Calculated properties

* decomposition of adsorbed CCHCHCHCH(C)O to adsorbed CHCHCHC and adsorbed CCHO on the Ru(10-11) surface: harmonic transition-state theory on r2SCAN+rVV10//rev-vdW-DF2 (remark: the same calculation in rev-vdW-DF2 missed its lab check on barriers) log10 k_f(200 °C) in s⁻¹ 9.2, log10 k_f(300 °C) in s⁻¹ 10.0, log10 k_f(400 °C) in s⁻¹ 10.5, log10 of the backward rate constant in site⁻¹ s⁻¹ at 300 °C and unit coverages -1.0
* *MoO2I2 + *B → *MoO2I + *BI on Mo(321): harmonic transition-state theory on rev-vdW-DF2 (remark: this method missed its lab check on barriers; only an estimate, as no saddle converged) 200 °C forward rate constant per site at unit coverages, log10(k/s⁻¹) -1.2, 300 °C forward rate constant per site at unit coverages, log10(k/s⁻¹) 1.3, 400 °C forward rate constant per site at unit coverages, log10(k/s⁻¹) 3.2